1. Th2GeSe (I41/amd): r2SCAN+rVV10 formation energy -1.40 eV/atom
2. orthorhombic Be<sub>2</sub>Ni<sub>5</sub>Ta (Cmmm): DFT-r2SCAN theoretical density 9.45 g cm⁻³, ΔE vs. competing phases 262 meV per atom, E<sub>coh</sub> per atom 4.99 eV/atom, density of states at the Fermi energy 0.52 per eV per atom